## ScGaAl2O6 (P-3m1)
GW (G₀W₀@PBE) results
calculated band gap: 5.5 eV